When Cd$_4$HgSeTe$_4$ (R3m) is calculated with Stillinger-Weber (force field), the polycrystalline shear modulus in the Voigt-Reuss-Hill approximation is 20.21 GPa, the E$_{VRH}$ is 52.67 GPa, the elastic stiffness constant C$_{11}$ is 73.79 GPa, the elastic stiffness constant C$_{12}$ is 31.21 GPa, the elastic stiffness constant C$_{13}$ is 28.60 GPa and the elastic stiffness constant C$_{33}$ is 76.83 GPa. When the sodium rhodium fluoride NaRhF6 (R-3, rhombohedral) is calculated with r²SCAN+rVV10, the electronic density of states near the Fermi level (within about 0.2 eV) is 0.677 states/eV per atom, the degree of spin polarisation around E$_F$ is -100 % and the largest atomic spin magnetic moment is 1.096 μB. We ran r2SCAN on MgZnAl$_4$O$_8$ (R3m) and found that its E$_{form}$ is -3.03 eV/atom. Experimentally, CuReO4 (phase not stated) has a density of 5.7 g/cm³. When CuReO4 (I-4) is calculated with PBEsol, the unit-cell parameter a is 5.970 angstrom, the lattice parameter c is 8.500 angstrom, the density is 3.440 g/cm³ and the mean NN distance is 1.787 angstrom. When V$_3$W$_5$ (Im$\bar{3}$m) is calculated with PET-MAD-S 1.6 (machine-learned potential), the polycrystalline longitudinal elastic wave velocity v$_l$ is 4.774 km s⁻¹, the transverse sound velocity v$_t$ of the polycrystalline aggregate is 2.510 km s⁻¹ and the Debye temperature from elastic constants is 339.0 K. When Na$_2$AlGaSe$_4$ (I$\bar{4}$2m) is calculated with r2SCAN, the static dielectric constant is 13.1. We ran optPBE-vdW on Ta$_2$Zr$_2$GeSi (P4mm) and found that its electronic density of states near the Fermi level (within about 0.2 eV) is 0.685 states/eV per atom. When BaCaAg$_2$Sn$_2$ (Imm2) (-1.5% (100) biaxial strain) is calculated with MACE-MPA-0 (machine-learned potential), the E$_{strain}$ is 2.186 meV atom⁻¹ and the direction-averaged in-plane stress σ$_{ip}$ (positive for tension) is -0.816 GPa. We ran DD-RSH-CAM on YSeF (yttrium fluoroselenide) (P$\bar{6}$m2) and found that its theoretical band-gap energy is 2.69 eV. When La$_4$AuGa (P4/mmm) is calculated with MACE-MPA-0 (machine-learned potential), the polycrystalline shear modulus in the Voigt-Reuss-Hill approximation is 12.25 GPa, the E$_{VRH}$ is 33.21 GPa, the elastic stiffness constant C$_{11}$ is 52.89 GPa, the elastic stiffness constant C$_{12}$ is 36.53 GPa, the elastic stiffness constant C$_{13}$ is 32.06 GPa and the elastic stiffness constant C$_{33}$ is 43.35 GPa. When CdHgZn2Se4 (P3m1) (+4.5% shear strain between [11-20] and [1-100]) is calculated with r2SCAN, the softest optical mode frequency at q = 0 (negative if unstable) is 20.05 cm^-1. When FrRb$_2$TaO$_4$ (I$\bar{4}$2m) (+2% (001) biaxial strain) is calculated with r2SCAN (remark: without LO-TO splitting), the top zone-centre optical mode is 826 cm^-1.